Computed values

crystal; space group; case; functional; remark; ¹⁷⁷Hf Fermi contact hyperfine interaction [MHz]; dipolar ¹⁷⁷Hf hyperfine coupling constant T (A∥ = a_iso + 2T) [MHz]
monoclinic HfO2; No. 14; La substitutional on Hf, charge +2, spin 3/2, about C1 symmetry, nucleus: Hf with 7 O at 2.00 to 2.31 Å, 6.61 Å from the atom with the most spin; hybrid DFT (HSE06); "a lower, rearranged state exists; the isotropic part lacks core polarization"; -8.00; 0.40